Simulation summary

[r²SCAN] TaNb6C3N4 (Cm), neutral B interstitial, 42-atom cell: largest shift of a host atom = 0.097 Å
[GGA-PBEsol] Mo6Ta (R-3, No. 148): density of states within about 0.4 eV of the Fermi level = 0.556 states/eV per atom
[r²SCAN+rVV10] ordered TaMoS1.5Se2.5 (P3m1, No. 156), neutral S-on-Se antisite (S_Se) (site 1 of 5), 48-atom cell: density of states within about 0.4 eV of the Fermi level = 0.352 states/eV per atom
[r²SCAN] Cu4Rh3 (I4/mmm, No. 139), (110) slab, 7.5 Å film: surface energy = 2.18 J/m²
[PET-OMat-S (machine-learned potential)] AlAgYCa (F-43m, No. 216) (remark: without LO-TO splitting): top optical phonon = 222 cm⁻¹
[GGA-PBEsol] AlNiSc2 (P4/mmm, No. 123), (110) slab, 11.3 Å film: density of states within about 0.2 eV of the Fermi level = 0.827 states/eV per atom
[r²SCAN] Ga2Te5 (digallium pentatelluride) (I4/m, No. 87): mean electron mass = 0.21 electron masses
[DFT-LDA] GeTe (germanium monotelluride) (R-3m, No. 166): density of states within about 0.4 eV of the Fermi level = 0.115 states/eV per atom
[GGA-PBEsol] SnGaPb7 (P312, No. 149): volume = 28.4 Å³ per atom
[r²SCAN] W4Nb2C3N3 (P3m1, No. 156), Ta-for-Nb substitution (Ta_Nb) (next to 6 C), 25% Ta: density of states within about 0.4 eV of the Fermi level = 0.243 states/eV per atom
[r²SCAN+rVV10] WHfMn2O8 (Cmmm, No. 65), (010) slab, 3.5 Å film (remark: not the ground state): electron affinity = 6.00 eV
[HISS+SOC] La2UO6 (P-3m1, No. 164), (11-20) slab, 7.8 Å film: calculated band gap = 3.73 eV
[HSEsol] AgBS2 (C2/c, No. 15), (001) slab, 9.2 Å film: calculated smallest direct gap = 2.753 eV
[SevenNet-0 (machine-learned potential)] C40 niobium disilicide, (11-20) slab, 6.4 Å film: surface energy = 1.61 J/m²
[r²SCAN] cubic perovskite NbBaO3 (remark: doubtful: the k-mesh, or the interpolation on it, may be too coarse): density of states within about 0.4 eV of the Fermi level = 0.291 states/eV per atom
[GGA-PBEsol] In2PtCa8 (C2/m, No. 12): energy of formation = -0.41 eV per atom